Computed values

With r²SCAN, we obtain for ZrFeGa5 (space group P4/mmm) a log moment slope with log volume of 2.60 and a hydrostatic bulk modulus of 105 GPa.
Calculations on orthorhombic TiCoRhIr (space group Pmmm) with r²SCAN yield a log moment slope with log volume of 1.72 and a hydrostatic bulk modulus of 235 GPa.